* WCdCa2O6 in R3, rhombohedral: r²SCAN mean electron mass 1.29 electron masses
* TaPt in R-3m: EAM (force field) volume 16.4 Å³ per atom
* LaNiPdAs2 in I-4m2, +1% biaxial strain in the (110) plane: LDA density of states within about 0.2 eV of the Fermi level 0.403 states/eV per atom
* AlCu2Si2 in P-3m1, trigonal: PBEsol (remark: without LO-TO splitting) top optical phonon 306 cm⁻¹